First-principles data

optB88-vdW predicts that In3YSb2Te6 (Cm) has a theoretical energy band gap of 0.40 eV.
hybrid DFT (HSE06) predicts that cadmium oxide (CdO) (R3m) has a theoretical minimum direct band gap of 1.061 eV. When CdO (phase not stated) is measured, the smallest direct gap is 2.28 eV (100 K, thermoreflectance).
DFT (r2SCAN) gives Sc2AlN3 (C2/m) a formation enthalpy of -1.85 eV/atom.
AM05 gives ZrRhAuZn (I-4m2) (remark: doubtful: the average over energy may be far from the value at the Fermi level itself, and can even change the other way) a DOS near EF (about ±0.2 eV) of 0.588 states/eV per atom.
DFT-PBEsol predicts that Rb2SO2F4 (I4/mmm) has an isotropic shear modulus μ (Hill approximation) of 8.83 GPa, a polycrystalline Young's modulus (Hill) of 23.12 GPa, a Hill-averaged Poisson ratio of 0.310, a longitudinal sound speed in the polycrystalline material of 3.046 km/s and a transverse wave speed cT in a polycrystalline solid of 1.599 km/s.
hybrid DFT (HSE06) gives Cu3NCl2I (Pm) a net spin moment of 0.20 μ_B/atom.
hybrid DFT (HSE06) gives SnSi3 (Pmmn) (-2.25% biaxial strain in the (010) plane, other dimensions held) a theoretical energy band gap of 0.63 eV.
DFT (r2SCAN) predicts that Ga2BiAs (P-4m2) (remark: without LO-TO splitting) has a maximum zone-center phonon frequency (no LO-TO splitting) of 230 cm^-1.